formula	system	functional	remark	areal density of O(film)–Ta(electrode) contacts [per nm²]	min. contact length (film O to electrode Ta) [Å]	average contact length d_avg from oxygen in the film to tantalum in the electrode [Å]	areal density of Hf(film)–Ta(electrode) contacts [per nm²]	min. contact length (film Hf to electrode Ta) [Å]	average contact length d_avg from hafnium in the film to tantalum in the electrode [Å]
a shorted capacitor of polar (Pca21) Hf0.5Zr0.5O2 (001) between Ta-ended TaN(111) electrodes	8 cation planes thick, ordered alloy, rock-salt TaN strained to fit the film, abrupt single-domain model, polarization counted from cubic fluorite, with 1/2 O added and 1/2 H added for each outermost cation at its top interface, polarized toward the top interface, at the interface that the polarization points away from	r2SCAN+rVV10	not checked against measurements; an electrode reconstructed	22.7	2.11	2.18	12.6	2.91	3.46